We ran r²SCAN on a silicon interstitial defect (Si_i) in B4C [Cm] (remark: the guest may have taken a host atom's site) and found that its distance from the Si atom to its nearest neighbour, B (charge 0) is 1.85 Å and its distance from the Si atom to its nearest neighbour, B (charge -2) is 1.83 Å.